First-principles data

[GGA-PBEsol] Au₄CuSi in P4/mmm, No. 123: formation energy = 0.04 eV per atom
[DD-RSH-CAM] AgScGeO₄ in I4̄, No. 82, on the lattice of AgAlGeO4: calculated Eg^dir = 5.883 eV